Simulation summary

Calculations on Mn9InGa2 (P-62m) with r²SCAN (remark: doubtful: it includes the strain energy of another functional's geometry) yield a Mn3Ga–Mn3In mixing energy (P-6m2 endmembers as reference) of 186.9 meV atom⁻¹.